DFT (PBEsol) predicts that CaCu4In (space group F-43m, cubic) has a room-temperature resistivity of 13.6 μΩ·cm. DFT (r2SCAN) predicts that Hf3IrZr2 (space group R-3m, rhombohedral) has a room-temperature resistivity of 52.2 μΩ·cm. DFT (r2SCAN) predicts that C4HfNb2Ti (space group P2/m, monoclinic) has a room-temperature resistivity of 23.1 μΩ·cm. DFT (r2SCAN) predicts that AuLa2Rh3 (space group R-3m, rhombohedral) (cell parameters taken from La2Rh3Ni) has a room-temperature resistivity of 36.3 μΩ·cm. DFT (PBEsol) gives MoSiV (space group Ima2, orthorhombic) a room-temperature resistivity of 46.4 μΩ·cm. DFT (r2SCAN) predicts that YCo2Ge2 (space group I4/mmm) has a room-temperature resistivity of 15.2 μΩ·cm. DFT (r2SCAN) predicts that AgAuCaPd (space group I-4m2, tetragonal) has a room-temperature resistivity of 6.9 μΩ·cm. DFT (r2SCAN) predicts that Zn2Pt5Cu (space group I4/mmm) (on the lattice of Mg2Pt5Cu) has a room-temperature resistivity of 13.3 μΩ·cm.